compound; system; functional; average Born effective charge of Al perpendicular to the c axis [e]; average Born effective charge of Al along the c axis [e]; average Born effective charge of Mg perpendicular to the c axis [e]; average Born effective charge of Mg along the c axis [e]; average Born effective charge of Hf perpendicular to the c axis [e]; average Born effective charge of Hf along the c axis [e]
wurtzite AlN co-doped with Mg (4.17% of cation sites) and Hf (4.17% of cation sites); zero pressure, one Al44Mg2Hf2N48 SQS; r2SCAN+rVV10; 2.55; 2.71; 1.83; 1.94; 3.39; 3.92